DFT results

| formula | case | theory | remark | isotropic hyperfine interaction with the ²⁹Si nucleus [MHz] | anisotropic HF interaction constant b for ²⁹Si (defined by A∥ = a + 2b) [MHz] |
|---|---|---|---|---|---|
| Si | N_Si-Oᵢ associate, charge 0, spin 1/2, about C1 symmetry, nucleus: Si with 4 Si at 2.35 to 2.36 Å, 5.84 Å from the atom with the most spin | PBEsol on HSE06 geometries | the isotropic part lacks core polarization | -20.1 | -2.01 |